Simulation summary

Within r2SCAN, In2Pd4Sr3 (No. 12) is found to have a reflectance at a wavelength of 450 nm of 45 %, a reflectance at a wavelength of 550 nm of 55 %, a reflectance at a wavelength of 633 nm of 59 % and a reflectance at a wavelength of 650 nm of 60 %.
Within r2SCAN, BaLa2Ag (P4mm) is found to have a reflectance at a wavelength of 450 nm of 54 %, a reflectance at a wavelength of 550 nm of 60 %, a reflectance at a wavelength of 633 nm of 62 % and a reflectance at a wavelength of 650 nm of 63 %.